[HSE06 with spin-orbit coupling] Zn4RbP3 [P4/mmm]: density-of-states mass of the n side's electrons = 0.57 mₑ, theoretical excess of its least direct gap over that gap = 0.00 eV
[r2SCAN+rVV10] Y5GeTe5 [C2/m]: formation energy = -1.60 eV per atom
[r2SCAN] Bi3CuLa5 [P6_3/mcm] (remark: the magnetic order is undecided): largest atomic moment = 0.35 μB, magnetisation = 0.11 T, size of the spin polarisation at Fermi level = 5 %
[Meep, on r2SCAN+rVV10 with the gap of HSE06] CdAg2GeTe2Se2 [C2]: efficiency of a flat lens's zone at 633 nm = 11.6 %